{"compound": "CsRbPdSi2", "space_group": "P3m1", "method": "PBEsol", "bulk modulus K [GPa]": 19}
{"compound": "KIrSe2", "space_group": "P-3m1", "system": "keeping the KIrS2 lattice", "method": "HSE06", "calculated energy band gap [eV]": 2.12}
{"compound": "CaTiS3", "space_group": "Pm-3m", "method": "r2SCAN", "ΔEf [eV per atom]": -1.59}
{"compound": "In2O3", "space_group": "C2/m", "system": "at 5 GPa", "experiment": "In2O3 (Ia-3) at ambient pressure: electron mass = 0.3 m_e (crystalline)", "method": "r2SCAN", "me* [m₀]": 0.17}
{"compound": "AsO2", "space_group": "I41/amd", "method": "r2SCAN", "crystal density [g/cm³]": 4.839, "mean nearest-neighbour (NN) spacing [Å]": 1.990, "a [Å]": 3.876, "cell parameter along the c axis [Å]": 9.770, "mean As-site bond distance (CN = 6) [Å]": 1.990}
{"compound": "InPS", "space_group": "C2/m", "method": "r2SCAN+D3(BJ)", "crystal density [g/cm³]": 3.949, "mean nearest-neighbour (NN) spacing [Å]": 2.443, "a [Å]": 11.88, "unit-cell parameter b [Å]": 3.595, "cell parameter along the c axis [Å]": 7.591, "conventional-cell β [°]": 112.6}
{"compound": "Hf4MoN4", "space_group": "I4/m", "method": "PET-MAD-S 1.6 (machine-learned potential)", "volume [A^3/atom]": 12.4}
{"compound": "TiCo2PdSi4", "space_group": "Pm", "method": "WC", "remark": "doubtful: it includes the strain energy of another functional's geometry", "ΔEf [eV per atom]": -0.48}
{"compound": "Zr2Ti2BiSb", "space_group": "I4mm", "method": "LDA", "volume [A^3/atom]": 20.1}
{"compound": "Ta4FeCu3", "space_group": "Pmmm", "method": "LDA+SOC", "net magnetic moment μ [μ_B/atom]": 0.07}
{"compound": "K3MnCl5", "space_group": "I4/mcm", "method": "r2SCAN+rVV10", "ΔEf [eV per atom]": -2.09}
{"compound": "Fr2NiH4", "space_group": "I4/mmm", "system": "at 1.5 GPa", "method": "DD-RSH-CAM", "calculated energy band gap [eV]": 4.63}